Calculated properties

We ran r²SCAN on O migration along the Σ9 (221)[1-10] symmetrical tilt grain boundary in fcc Ag (remark: this method missed its lab check) and found that its barrier to interstitial diffusion of O along [1-10] is 0.17 eV and its barrier to interstitial diffusion of O along [11-4] is 0.90 eV.
When O diffusion along the coincidence interface of Mo(110) with TiN(001) (12:10 coincidence cell, rotation angle 26.2°, TiN strained by -1.9% and -4.1%) is calculated with GGA-PBEsol (remark: the same calculation in r2SCAN missed its lab check; an idealized interface), the barrier to interstitial diffusion of O along [-111] is 1.38 eV and the barrier to interstitial diffusion of O along [1-12] is 1.38 eV.
We ran rev-vdW-DF2 on O diffusion in Mo (bulk) (remark: the same calculation in r2SCAN missed its lab check; the path in the bulk is nearly flat, and its top is unsure) and found that its O interstitial migration energy barrier is 0.07 eV.
When O diffusion along the coincidence interface of Cu(111) with C-terminated 3C-SiC(-1-1-1) (13:9 coincidence cell, rotation angle 13.9°, SiC strained by -1.4% and -1.4%) is calculated with RPBE (remark: the same calculation in r2SCAN missed its lab check; an idealized interface), the barrier to interstitial diffusion of O along [-101] is 1.14 eV and the barrier to interstitial diffusion of O along [1-21] is 1.14 eV.